Calculations on Li₃Be₂(PO₄)F₄ [I4̄] (start: r²SCAN) with GW (G0W0 from r2SCAN) yield a computed bandgap of 10.9 eV.
Calculations on SrYGaTe₄ [P4₁22] with DFT-r2SCAN yield a mass density of 5.06 g/cm³, an atomization energy per atom of 3.75 eV/atom and a DOS at EF of 0.063 per eV per atom.